First-principles data

Within MACE-MPA-0+D3(BJ) (machine-learned potential), SnBi<sub>2</sub>ZrO<sub>6</sub> (R3, no. 146) is found to have a lowest ω<sub>opt</sub>(Γ) (< 0 if imaginary) of 65.40 1/cm. C<sub>6</sub>H<sub>4</sub>Br<sub>2</sub>O<sub>2</sub>Se (Pc, no. 7) (2 GPa) was studied in rVV10, where its lowest ω<sub>opt</sub>(Γ) (< 0 if imaginary) equals 32.07 1/cm. Cd<sub>3</sub>Be<sub>2</sub>STe<sub>4</sub> (Cm, no. 8) was studied in PET-OMAD-S (machine-learned potential), where its lowest ω<sub>opt</sub>(Γ) (< 0 if imaginary) equals 30.04 1/cm. potassium uranate (I4/mmm, no. 139) was studied in DFT-r2SCAN, where its lowest ω<sub>opt</sub>(Γ) (< 0 if imaginary) equals 99.76 1/cm, its average electronic part of the relative permittivity equals 3.562, its polarization-averaged long-wavelength refractive index equals 1.887 and its Δn (n<sub>e</sub> − n<sub>o</sub>) equals -0.246. Within HISS, BaSi<sub>4</sub>O<sub>9</sub> (C2, no. 5) is found to have a lowest ω<sub>opt</sub>(Γ) (< 0 if imaginary) of 39.86 1/cm. gallium vanadate (C2/m, no. 12) was studied in PET-OMat-S (machine-learned potential), where its lowest ω<sub>opt</sub>(Γ) (< 0 if imaginary) equals 111.8 1/cm. TaRh (R-3m, no. 166) was studied in DFT-PBEsol, where its lowest ω<sub>opt</sub>(Γ) (< 0 if imaginary) equals 79.47 1/cm. BaSnCl<sub>4</sub> (P4/mmm, no. 123) was studied in DFT (LDA), where its lowest ω<sub>opt</sub>(Γ) (< 0 if imaginary) equals 44.78 1/cm.